First-principles data

RuO₂ (P4₂/mnm), B interstitial defect, ground-state configuration, B adjacent to 4 O by r²SCAN (remark: run without spin, though r2SCAN would give the crystal moments) => shortest B-O distance 1.49 Å, distance of B from the nearest ideal O site 1.80 Å